Computed values

orthorhombic Ir4RuCr4 (Imm2)
functional: r2SCAN
theoretical density: 15.30 g cm⁻³
mean NN distance: 2.582 Å
a-axis lattice constant: 3.698 Å
unit cell dimension b: 7.946 Å
lattice parameter c: 7.963 Å
mean bond length between the Ru site and its 12 nearest neighbours: 2.654 Å

Cd3Zn3SeTe5 (P2/m)
functional: r2SCAN
theoretical density: 6.821 g cm⁻³
mean NN distance: 2.787 Å
a-axis lattice constant: 7.172 Å
unit cell dimension b: 4.149 Å
lattice parameter c: 10.23 Å
conventional-cell β: 91.86 deg

rhombohedral WTa3S6 (R3)
functional: PBEsol
theoretical density: 8.934 g cm⁻³
mean NN distance: 2.420 Å
a-axis lattice constant: 5.668 Å
lattice parameter c: 18.42 Å
mean bond length between the Ta site and its 6 nearest neighbours: 2.453 Å

hexagonal Ag6CuSb2 (P-62m)
functional: r2SCAN
theoretical density: 8.949 g cm⁻³
mean NN distance: 2.686 Å
a-axis lattice constant: 7.171 Å
lattice parameter c: 3.976 Å
mean first-shell distance at the Ag site: 2.999 Å